Task: estimate the ωB97M-V/SMD//B3LYP-D4 result for the first transition state in the aqueous cleavage of the Ga-N bond of GaF2(H2O)-NHGa(OH)2(H2O) (a cluster model of GaN) by F⁻ (3 further explicit waters, etchant at 1 mol/L, a path on which the metal first binds the new group; at this point: Ga-F forms).
Answer: Ga-N WBO (bond to leaving group) 0.54, IAO charge on the central Ga atom 1.41 e, leaving-nitrogen IAO charge -0.96 e and Wiberg index of the developing Ga···F bond 0.09